Compound  Symmetry  Case  Method  Remark  κ_l,avg (300 K, phonon BTE, r2SCAN) [W/m-K]  Lowest directional κ_L at 300 K (r2SCAN, phonon BTE) [W/m-K]  r2SCAN Boltzmann-transport lattice thermal conductivity anisotropy (highest/lowest direction) at 300 K
Ni2CoS6  Pbca, #61  temperature: 300  Boltzmann equation in r2SCAN  without scattering by electrons or spins; metallic, and in good metals electrons carry most of the heat; the lattice part leaves out scattering by electrons, so may be too high  9.01  7.74  1.25